Simulation summary

compound  space group  functional  result
Sc6CoPt5  Cmmm  DFT-r2SCAN  single-crystal elastic constant C44 58.7 GPa; single-crystal elastic constant C55 59.6 GPa; single-crystal elastic constant C66 42.0 GPa
Pm6IrO12  R-3  DFT-r2SCAN  valence-band separation E_v1 − E_v2 within the VBM spin channel 0.01 eV
ScKSe2  #166  r²SCAN+rVV10  magnitude of the Sc quadrupole coupling constant 1.06 MHz; highest nuclear quadrupole resonance frequency of scandium 0.228 MHz; EFG tensor eigenvalue V_zz for Se -0.88 ×10²¹ V/m²; selenium electric field gradient (EFG) asymmetry parameter 0.00
Zn3Ir2Ti4  #12  DFT-r2SCAN  real part of the dielectric constant at a wavelength of 633 nm 1.5; imaginary dielectric function ε_2(633 nm) 20
Fe5NbZr4  #123  DFT-r2SCAN  D(E_F) 0.52 per eV per atom
HoDy3Li4Te8  #166  r²SCAN+rVV10 shifted to the HSE06 gap  refractive index in the long-wavelength limit 2.77; electronic dielectric constant 7.70; refractive index at a wavelength of 589 nm 3.17; Δn(λ → ∞) 0.136; Δn(589 nm) 0.270; direct absorption onset at α = 1 μm⁻¹ 2.79 eV
IrLaSbO  #129  DFT-r2SCAN  K_0 94 GPa
CaNiMoO9P2  #62  r²SCAN+U  EFG tensor eigenvalue V_zz for Ca 2.08 ×10²¹ V/m²; calcium electric field gradient (EFG) asymmetry parameter 0.84; magnitude of the Ca quadrupole coupling constant 2.05 MHz; highest nuclear quadrupole resonance frequency of calcium 0.407 MHz; EFG tensor eigenvalue V_zz for Ni -1.23 ×10²¹ V/m²; nickel electric field gradient (EFG) asymmetry parameter 0.86
C10H5Cl2NO2  #2  r²SCAN+rVV10 shifted to the HSE06 gap  refractive index in the long-wavelength limit 1.91; electronic dielectric constant 3.66; refractive index at a wavelength of 589 nm 1.99; Δn(λ → ∞) 0.601; Δn(589 nm) 0.712; Abbe coefficient 14
ScNH3Br3  #2  DFT-HSE06  calculated minimum direct band gap 4.32 eV; calculated band gap with SOC 4.21 eV
Sc4FeAl  C2/c  DFT-r2SCAN  ω_p 1.50 eV; rms Fermi velocity ⟨v_F²⟩^(1/2) 1.41 ×10⁵ m/s; ρ_0 × λ 34.1 ×10⁻¹⁶ Ω m²; plasma frequency along the direction where it is lowest 1.01 eV; largest principal value of ω_p 1.91 eV; product of bulk resistivity and mean free path (ρ_0λ) along the optimal axis 21.5 ×10⁻¹⁶ Ω m²
In2Au2Pd  #166  DFT-r2SCAN  reflectivity at 450 nm 59 %; reflectivity at 550 nm 59 %; reflectivity at 633 nm 60 %; reflectivity at 650 nm 61 %
SnMg2S4  #91  r²SCAN with spin–orbit coupling  valence-band spin splitting Δ_v 0.00 meV; energy separation of the spin-split conduction bands 3 meV
strontium niobium oxynitride  #46  DFT-r2SCAN  formation energy -2.54 eV per atom
Mn3O5F  #12  r²SCAN+U  volume magnetization μ_0M 1.32 T; electron spin polarisation at ε_F 100 %
SnAgLa3Se7  #173  DFT-r2SCAN  r2SCAN gap without SOC 1.73 eV
Pt14PdSb  #65  DFT-r2SCAN  ⟨q_Bader⟩(Pd) 0.05 e; ⟨q_Bader⟩(Pt) -0.08 e; ⟨q_Bader⟩(Sb) 1.04 e
BiMgO3  Pnma  DFT-r2SCAN  EFG tensor eigenvalue V_zz for Bi -23.8 ×10²¹ V/m²; bismuth electric field gradient (EFG) asymmetry parameter 0.34; magnitude of the Bi quadrupole coupling constant 243 MHz; highest nuclear quadrupole resonance frequency of bismuth 40.1 MHz; EFG tensor eigenvalue V_zz for Mg 0.92 ×10²¹ V/m²; magnesium electric field gradient (EFG) asymmetry parameter 0.78
Mn3Pd12Ge  P4/mmm  DFT-r2SCAN  d ln μ/d ln V of the magnetic moment μ 0.35; bulk modulus of elasticity 165 GPa
Ti3AgSr4O12  #229  DFT-r2SCAN  K_0 172 GPa
Ac3CeO6  #148  r²SCAN+U  formation energy -3.70 eV per atom
Co3Te8  #148  DFT-r2SCAN  n(Co 3d) per atom summed over filled states 7.9; Co 3d-band center vs. E_F (occupied states) -1.86 eV; n(Te 5s) per atom summed over filled states 1.9; Te 5s-band center vs. E_F (occupied states) -11.70 eV; n(Te 5p) per atom summed over filled states 4.1; Te 5p-band center vs. E_F (occupied states) -3.52 eV
Ba6Te3SeI2  #12  r²SCAN+rVV10  ⟨V_Bader⟩(Ba) 30.3 Å3; ⟨V_Bader⟩(Te) 54.3 Å3; ⟨V_Bader⟩(Se) 46.3 Å3; ⟨V_Bader⟩(I) 51.7 Å3
K3InBr4  I4/mmm  r²SCAN+rVV10  m*_DOS (electrons) 0.93 m_0; effective density of states in the conduction band at 300 K 2.2e+19 cm^-3; energy separation to the next conduction band 0.02 eV; hole effective mass m_h* 0.43 m_0; valence-band density-of-states effective mass 1.2 m_0; effective DOS N_v (T = 300 K) 3.4e+19 cm^-3
Rh7Ca3B2  #166  DFT-r2SCAN  shear modulus G 56.6 GPa; E 150 GPa; ν 0.33; D_calc 7.67 g/cc; bulk modulus of elasticity 144 GPa; A^U 0.61
NiZrHfSi2  #12  DFT-r2SCAN  reflectivity at 450 nm 44 %; reflectivity at 550 nm 49 %; reflectivity at 633 nm 51 %; reflectivity at 650 nm 50 %
ReU2Si3  #194  DFT-r2SCAN  interband imaginary permittivity ε″ at 3 eV 18; interband imaginary permittivity ε″ at 5 eV 13
ScZnKTe3  #63  r²SCAN+rVV10  atomic volume 30.4 Å³/atom
RuRbTeO6  #149  DFT-r2SCAN  m*_DOS (electrons) 4.7 m_0; effective density of states in the conduction band at 300 K 2.6e+20 cm^-3; splitting between the lowest CB and the next like-spin CB 0.49 eV; hole effective mass m_h* 12 m_0; valence-band density-of-states effective mass 10 m_0; effective DOS N_v (T = 300 K) 7.9e+20 cm^-3
Hf2S3  #12  DFT-r2SCAN  atomic volume 19.8 Å³/atom
InTiPd2  #123  DFT-r2SCAN  EFG tensor eigenvalue V_zz for Pd -7.23 ×10²¹ V/m²; palladium electric field gradient (EFG) asymmetry parameter 0.00; magnitude of the Pd quadrupole coupling constant 115 MHz; highest nuclear quadrupole resonance frequency of palladium 34.6 MHz; EFG tensor eigenvalue V_zz for Ti 1.52 ×10²¹ V/m²; titanium electric field gradient (EFG) asymmetry parameter 0.00
Pd2YLa  #38  DFT-r2SCAN  ρλ along the worst axis 21.1 ×10⁻¹⁶ Ω m²